Formula, Space group, Method, Density of states within about 0.2 eV of the Fermi level [states/eV per atom]
AgAl5, P4/mmm, HSE06, 0.302